DFT results

According to r2SCAN meta-GGA, Ge₄SSe₂Te (Pm, #6) (+2% biaxial strain in the (001) plane, other dimensions held) has an electron effective mass of 0.25 m₀. According to DFT (PBEsol), PbZrBa₂O₆ (I4/m, #87) (+0.8% biaxial strain in the (001) plane) has an electron effective mass of 0.37 m₀. According to DFT (PBEsol), GaAlAg₂Se₄ (I-4, #82) has an electron effective mass of 0.08 m₀. According to DFT (PBE), AlIn2N3 (P-3m1) has an electron effective mass of 0.12 m₀. According to r2SCAN meta-GGA, chalcopyrite InLiS₂ (I-42d, #122) has an electron effective mass of 0.33 m₀. According to DFT (PBE), LiC (Immm, #71) (-2.25% biaxial strain in the (100) plane, other dimensions held) has an electron effective mass of 0.59 m₀. At the optB88-vdW level, insoluble anhydrite (CaSO₄) (-0.5% biaxial strain in the (100) plane) shows an electron effective mass of 0.53 m₀. According to DFT (PBEsol), SnSi₅N₈ (R-3m, #166) has an electron effective mass of 0.39 m₀. At the DFT-LDA level, SrSe (Fm-3m, #225) (+1.2% shear strain between [001] and [110]) (remark: doubtful) shows an electron effective mass of 0.36 m₀. According to GLLB-SC, AlB₃N₄ (Imm2, #44) (at 4.5 GPa) has an electron effective mass of 0.65 m₀. According to PBE+D3(BJ), Al₃B₃N₄As₂ (Amm2, #38) has an electron effective mass of 0.40 m₀. At the WC level, Be₃Cd₃SSe₅ (P3m1, #156) shows an electron effective mass of 0.15 m₀. According to DFT (PBEsol), zinc blende AlP (F-43m, #216) has an electron effective mass of 0.32 m₀. According to DFT (PBEsol), NbTaO₅ (P2/m, #10) (-2.4% biaxial strain in the (001) plane) has an electron effective mass of 0.72 m₀. At the DFT (PBE) level, Sn₄SSe₃ (Pm, #6) shows an electron effective mass of 0.17 m₀. At the r2SCAN meta-GGA level, LiAsF₆ (R-3, #148) shows an electron effective mass of 1.18 m₀.